| Formula | Case | Method | per-atom Br Hirshfeld spin population | Lowest net spin N_α − N_β on one CO ligand (Hirshfeld partitioning) | Highest CO ligand spin population (Hirshfeld) |
|---|---|---|---|---|---|
| gaseous MoBr2(CO)3⁻ | doublet, anion of: dibromotricarbonylmolybdenum | ωB97X-D3(BJ) | 0.08 | 0.07 | 0.14 |